Calculated properties

the study of a defect (r²SCAN, against HSE06's band edges, with one trapped carrier's self-interaction removed) gives the Si interstitial (Si_i) in tri-α-PbO2-type zinc tantalate a formation energy of the defect with the Fermi level at mid-gap, under growth conditions that favour it of -2.34 eV and an energy to form the interstitial from its elemental reservoir at a mid-gap Fermi level of -4.39 eV.
DFT (r2SCAN) gives layered perovskite distrontium ruthenate an O2 release energy of 4.53 eV per molecule and a first-step weight loss due to O2 release of 4.7 %.